DFT results

InGaZnO₄ quenched into the amorphous state at 3 K ps⁻¹, Zn atom (bonded to 4 O; 3.36 Å from the defect) at an O vacancy holding one H (charge +1; as H on metal; the missing O was bonded to 2 In and 1 Zn; nearest metals Zn at 1.8 Å, In at 2.1 Å, In at 2.1 Å, Ga at 3.3 Å and Zn at 3.5 Å) by HSE06 on r²SCAN geometries (remark: such values missed their lab check; a learned potential made the glass) => ⁶⁷Zn NQCC (C_Q) -27.1 MHz
amorphous mixed oxide of indium, gallium and zinc in the atomic proportions 1:1:4, Zn atom (bonded to 4 O; 3.32 Å from the defect) at an O vacancy holding two H (charge +2; as one H on metal and a hydroxyl; the missing O was bonded to 4 Zn; nearest metals Zn at 2.0 Å, Zn at 2.3 Å, Zn at 2.3 Å, Zn at 2.3 Å and Zn at 3.5 Å) by LAK on r²SCAN geometries (remark: such values missed their lab check; a learned potential made the glass) => ⁶⁷Zn NQCC (C_Q) 34.5 MHz
amorphous mixed oxide of indium, gallium and zinc in the atomic proportions 1:3:6, Zn atom (bonded to 4 O; 3.08 Å from the defect) at an O vacancy (charge 0; the missing O was bonded to 1 Ga and 3 Zn; nearest metals Zn at 2.1 Å, Zn at 2.1 Å, Zn at 2.5 Å, Ga at 2.6 Å and Ga at 3.1 Å) by HSE06 on r²SCAN geometries (remark: such values missed their lab check; a learned potential made the glass) => ⁶⁷Zn NQCC (C_Q) 24.2 MHz
a-InZnO (In:Zn = 1:3), Zn atom (bonded to 4 O at 1.92 to 2.18 Å), defect-free, quenched sample 3 by LAK on r²SCAN geometries (remark: such values missed their lab check; a learned potential made the glass) => ⁶⁷Zn NQCC (C_Q) 29.4 MHz
amorphous mixed oxide of indium, gallium and zinc in the atomic proportions 1:1:2, Zn atom (bonded to 5 O; to 4 O without the defect; 2.47 Å from the defect) at interstitial H (charge +1; as a hydroxyl; nearest metals Zn at 2.2 Å, Zn at 2.4 Å, Zn at 2.5 Å, Ga at 2.5 Å and In at 2.7 Å) by HSE06 on r²SCAN geometries (remark: such values missed their lab check; a learned potential made the glass; the sign means little, as η is near 1) => ⁶⁷Zn NQCC (C_Q) 21.4 MHz
amorphous mixed oxide of indium, gallium and zinc in the atomic proportions 5:1:6, Zn atom (bonded to 5 O at 2.00 to 2.14 Å), defect-free, quenched sample 4 by r²SCAN with semicore states (remark: such values missed their lab check; a learned potential made the glass) => ⁶⁷Zn NQCC (C_Q) -11.2 MHz